* freestanding corundum-type Al2O3 (α phase, R-3c) nanosheet with (0001) faces and a thickness of 7 cation layers, (hkl) relative to a 4.8 Å × 4.8 Å × 13.0 Å cell, 2 × 2 in-plane supercell, adsorbate-free, 2 Mg on Al sites with 1 V_O per 78 Å² cell, dopants one cation layer below the surface: PBEsol on r2SCAN+rVV10 geometries (remark: not checked against measurements) solution energy (taking up rock-salt MgO and giving off corundum) 1.474 eV per Mg, doping-induced change in the vacuum level difference (dopant-side surface minus opposite surface) -0.10 eV
* Ta substituting for one Ti atom 0.2 Å below the (100) surface of TiN: RPBE on rescaled rev-vdW-DF2 geometries (remark: the same calculation in rev-vdW-DF2 missed its lab check on pure metals) formation energy of substitutional Ta on the Ti site (referenced to the elemental solids) 1.23 eV
* zinc-blende AlP in F-43m, In substitutional on Al (InAl), charge state q = 0: PBEsol (partly with r2SCAN force constants) + T-matrix (remark: not checked against measurements) lowest resonance frequency in phonon scattering from the phase shifts, including broad resonances 2.3 THz
* F-43m SiGe containing 7.3×10²⁰ cm⁻³ of S_Si defects (3.12% of Si sites), neutral dopants periodically arranged in the ordered alloy, cell fixed to the undoped r2SCAN one, site point group -43m, spin-orbit interaction omitted: r2SCAN (remark: not checked against measurements; another form is close in energy, and other methods may prefer it; its carriers are neither clearly free nor bound) theoretical average energy of the dopant-induced band in the gap above Ev 0.70 eV, theoretical lower edge of the impurity band (IB) in the bandgap relative to EV 0.21 eV, theoretical in-gap impurity band maximum above the valence band edge 0.88 eV, occupancy of the in-gap impurity band 94 %, S character of the in-gap impurity band 13 %, degree of localisation of the in-gap impurity band on the atoms neighbouring S 42 %
* aqueous conversion of [Hf(C6H4NO2)(OH)(H2O)5]²⁺ (dodecahedral, singlet, ligand bound by 1 carboxyl O and 1 ring N) to [Hf(C6H4NO2)(OH)(H2O)4]²⁺ (pentagonal bipyramidal, singlet, ligand bound by 1 carboxyl O and 1 ring N), balanced by liquid water; ligand, in any protonation state: picolinate: ωB97M-V/SMD//B3LYP-D4 with no outer waters (remark: not checked against measurements) standard free energy change ΔG° at 25 °C -1.6 kJ/mol
* Ta in P42/mnm, interstitial S (S(i)) diffusion: r2SCAN+rVV10 on rescaled r2SCAN geometries (remark: not checked against measurements) migration barrier for 3D diffusion without ZPE correction 1.19 eV, 3D diffusion barrier with r2SCAN zero-point correction 1.18 eV
* m-HfO2, Ca substitutional on Hf adjacent to a vacant O site (CaHf–VO), 3-coordinate O site, mean O–Hf bond length 2.08 Å, spin-only moments 1 μB (charge -1) and 0 μB (charge -2), charge -2 in a higher-lying local minimum: r2SCAN (remark: the host also self-traps holes; such energies were too low in their lab check) Eem for hole capture at q = -2 (vertical, if radiative) 3.35 eV
* gas-phase dissociation Ni(MeCp)(OH) → Ni(OH) + MeCp: CCSD(T)//ωB97X-D3(BJ) (remark: not checked against measurements; spin-contaminated) BDE(0 K) 3.89 eV
* α-cristobalite SiO2(101) slab bearing 4.9 single silanols (≡Si-OH) per square nanometer of surface, loss peak (mostly the O-H stretch of hydrogen-bonded OH bonded to Si; the lower in wavenumber of 2 such) in the infrared difference spectrum (after less before, reacting groups only, field normal to the surface, 20 cm-1 line width) of the step O-Ru(C5H5)(CO)2* + H2O → O-Ru(OH)(CO)2* + CpH (earlier: RuCpEt(CO)2 binds at O-H and loses Et as C2H6), cell area 1.6 nm²: r2SCAN+rVV10 (remark: such values missed their lab check in r2SCAN+rVV10; the product may have lower forms) harm. freq. 3472 cm^-1
* Ti(C6H6) surface species on C54-TiSi2(131) with Si and Ti in the outermost layer (axis lengths a < b < c): optB88-vdW//rev-vdW-DF2 (remark: the same calculation in rev-vdW-DF2 missed its lab check) E_form (ref. Ti(s), CH4(g), H2(g)) 4.20 eV
* amorphous indium gallium zinc oxide with an atomic ratio of In:Ga:Zn = 2:1:2, O atom (bonded to 2 In and 1 Ga; to 1 In, 1 Ga and 1 Zn without the defect; 2.58 Å from the defect) at an O vacancy with one H 2.2 Å away (charge -1; as H on metal; the missing O was bonded to 2 In and 1 Zn; the metals nearest to the vacant site are Zn at 1.7 Å, In at 2.0 Å, In at 2.4 Å, Zn at 2.9 Å and Ga at 3.5 Å): HSE06 on r2SCAN geometries (remark: such values missed their lab check; a learned potential made the glass; metals trap two of the electrons, and in HSE06 such forms are almost never as stable as charge +1) oxygen-17 quadrupolar coupling C_Q 5.39 MHz
* the reaction HiPr-amd* → iPr-amd* + H* on Al-terminated NiAl(100), HiPr-amd: N,N'-diisopropylacetamidine, iPr-amd: N,N'-diisopropylacetamidinate: harmonic transition-state theory on r2SCAN+rVV10//rev-vdW-DF2 (remark: the same calculation in rev-vdW-DF2 missed its lab check on barriers) 200 °C forward rate constant, log10(k/s⁻¹) 3.8, 300 °C forward rate constant, log10(k/s⁻¹) 5.6, 400 °C forward rate constant, log10(k/s⁻¹) 6.8, log10 of the reverse rate constant in s⁻¹ at 300 °C, per site at unit coverages -1.2, log10 of the reactive sticking coefficient at 300 °C 0.0
* free-standing (101) slab of tetragonal (P42/nmc) Hf0.5Zr0.5O2 with 6 cation layers, indexed on a 3.6 × 3.6 × 5.2 Å cell, Hf and Zr in alternate planes, with 2 H2O taken up on each face, doped with 1 Si for Hf per 45 Å² cell, dopants in the middle layers: r2SCAN+rVV10 (remark: not checked against measurements; sensitive to the arrangement of H; the k-mesh can miss a band edge) ionisation energy at the face with the higher vacuum level before doping 6.87 eV, vacuum level minus VBM at the face whose vacuum level was lower before doping 6.65 eV, χ at the face whose vacuum level was higher before doping 2.51 eV, electron affinity at the face with the lower vacuum level before doping 2.29 eV, theoretical energy band gap (counting any surface states) 4.36 eV
* amorphous In-Zn oxide (In:Zn = 5:1), O atom (bonded to 3 In; 2.71 Å from the defect) at interstitial H (charge +1; as a hydroxyl; nearest metals In at 2.6 Å, In at 2.7 Å, In at 2.7 Å, In at 2.8 Å and In at 2.8 Å): LAK on r2SCAN geometries (remark: such values missed their lab check; a learned potential made the glass) oxygen-17 quadrupolar coupling C_Q 2.86 MHz
* Mg/Ti co-substituted AlN in the layered hexagonal phase, kept flat, with cation-site fractions of 16.7% and 16.7%, respectively, Al32Mg8Ti8N48 SQS supercell, one configuration, coherent with wurtzite (0001) at -3% biaxial strain: HSE06 on r2SCAN+rVV10 geometries (remark: not checked against measurements) energy of the highest occupied state measured from the wurtzite film's, with the anions as the common reference 0.77 eV, energy of the lowest unoccupied state measured from the wurtzite film's, with the anions as the common reference -0.22 eV
* LiF(100) slab, ligand transfer F* + HBr → Br* + HF, which hands Br to a top Li atom (originally bonded to 5 F), 1.18 nm² surface cell: transition-state theory on RPBE//r2SCAN+rVV10 (remark: r2SCAN+rVV10 missed its lab check on barriers; a lower path may exist; the saddle may be that of another motion) log10 of the gas-surface reaction rate per open site in s⁻¹ at 1 Torr and 150 °C, gas phase as the initial state -5.5, log10 of the gas-surface reaction rate per open site in s⁻¹ at 1 Torr and 250 °C, gas phase as the initial state -3.9, log10 of the gas-surface reaction rate per open site in s⁻¹ at 1 Torr and 350 °C, gas phase as the initial state -2.8
* amorphous Ga-Zn oxide (Ga:Zn = 5:1), Ga atom (with a share of the trapped electrons; neighbours O at 1.86, 1.88 and 1.90 Å; nearest metal Ga at 2.40 Å; 2.78 Å from the defect) at interstitial H (charge -1; as a hydroxyl; nearest metals Ga at 2.5 Å, Ga at 2.8 Å, Ga at 2.8 Å, Ga at 2.8 Å and Zn at 3.2 Å): r2SCAN (remark: such values missed their lab check; a learned potential made the glass; metals trap two of the electrons) ⁷¹Ga quadrupolar coupling constant C_Q -26.8 MHz, quadrupolar asymmetry parameter ηQ 0.26
* clean Ag(111), ordered monolayer of the alkyne C8H6 (R-C≡CH → RCC* + ½ H2, R = phenyl): r2SCAN+rVV10 on rev-vdW-DF2 geometries (remark: this kind of calculation missed its lab check) packing density with the lowest energy per molecule among 3.47, 3.97 and 4.63 4.63 molecules/nm²
* dissociation of adsorbed Ru(acac)2(CO)2 into Ru(CH3C(O)CHC(CH2)O)(acac)(CO)2* and H* over Ru(10-15) at a precoverage of 4.1 CH3 per nm², 1.69 nm² cell, acac: acetylacetonate: harmonic transition-state theory on RPBE//rev-vdW-DF2 (remark: any barrier to entering the layer is left out; may be too fast, as any rise to the separated fragments isn't counted) log10 of the probability of reaction per impinging gas molecule at 300 °C, provided the layer does not block it -34.9
* amorphous Ga-Zn oxide (Ga:Zn = 1:1), Ga atom (bonded to 4 O; 3.64 Å from the defect) at an O vacancy holding one H (charge +1; as H on metal; the missing O was bonded to 1 Ga and 3 Zn; nearest metals Zn at 1.7 Å, Zn at 2.0 Å, Ga at 2.1 Å, Zn at 2.9 Å and Ga at 3.4 Å): r2SCAN (remark: such values missed their lab check; a learned potential made the glass) ⁷¹Ga quadrupolar coupling constant C_Q -12.6 MHz, quadrupolar asymmetry parameter ηQ 0.66
* aqueous cleavage of the Ge-O bond of Ge(OH)3-OSiH3 (a cluster model of SiGe's oxide) by oxalic acid, 3 additional explicit H₂O, etchant at 1 mol L⁻¹, alternative pathway (associative) rather than the lowest found: r2SCAN-D4/SMD//B3LYP-D4 (remark: this method missed its lab check) maximum Gibbs energy rise from the reactants or any minimum to a later transition state at 25 °C 37.8 kJ/mol
* hydroxylated anatase TiO2(001) with 4.7 terminal OH/nm², reaction O-H* + O-Ti(OtBu)3* → (O)2Ti(OtBu)2* + tBuOH (later ligand exchange; following O-H* + Ti(OtBu)4 → O-Ti(OtBu)3* + tBuOH; the grafted Ti is bonded to one O and one OH of the surface), 1.28 nm² surface cell: rev-vdW-DF2//r2SCAN+rVV10 (remark: r2SCAN+rVV10 missed its lab check on barriers) activation energy 0.21 eV, reverse barrier from the adsorbed products 0.03 eV
* insertion reaction SiCl(CH3)3 + GeH2 → CH3Si(CH3)2GeH2Cl in the gas phase: ωB97X-D3(BJ) Si···Cl separation in the product after cleavage of this bond 3.60 Å, Si–Cl Mayer bond order in the product (broken bond) 0.03, new Si–Ge bond length in the product 2.37 Å, MBO(Si–Ge) for the new bond in the product 0.90, new Ge–Cl bond length in the product 2.18 Å, MBO(Ge–Cl) for the new bond in the product 0.95
* (111)-oriented silicon in which every top surface atom carries one H atom, etch step (*Si)SiBr3 + HBr(g) → *SiH + SiBr4(g) (HBr breaking the last Si-Si back bond; once the site has reacted with 2 HBr), 1.15 nm² surface cell: r2SCAN+rVV10 (remark: this method missed its lab check on barriers; may include the relief of strain in an etched pit) reverse barrier from the adsorbed products 2.80 eV